Calculated properties

lithium copper silicide (LiCu2Si) (Fm-3m) (pressure: 20 GPa) was studied in r²SCAN, where its DOS near EF (about ±0.2 eV) equals 0.192 states/eV per atom and its average vF equals 11.64 10⁵ m/s.
Within MEAM (force field), L12 TiCo3 (Pm-3m) (+0.75% biaxial strain in the (001) plane) (remark: without LO-TO splitting) is found to have a highest-frequency Γ mode without LO–TO splitting of 276 1/cm.